DFT results

We ran DD-PBE0 on HSE06 geometries on H_i in HfO2 (space group Pca21, orthorhombic) (charge 0, spin 1/2, about C1 symmetry, nucleus: Hf with 7 O at 2.05 to 2.22 Å, 4.6 Å from the atom with the most spin) (remark: hardly checked against measurements for such a metal; this charge is never the stable one; the electron may be partly the host's own; the orbital term is left out, and may be large; the isotropic part lacks core polarization) and found that its A_iso(¹⁷⁷Hf) is 29.9 MHz and its ¹⁷⁷Hf anisotropic hyperfine parameter b (A∥ = a + 2b) is 1.00 MHz.